Calculated properties

Compound & Space group & Case & Functional & Remark & Energy of substitution [eV] \\
\hline
Br5Sn2Tl & Fmmm & Sn-site Sb, site fraction 1/8 & vdW-DF3-opt1 & doubtful: it includes the strain energy of another functional's geometry & 1.79 \\
ZrTiGe2O8 & P2 & Al substituting for Ge (site 1 of 2), 1 in 4 & HSE06 & doubtful: it includes the strain energy of another functional's geometry & -0.88 \\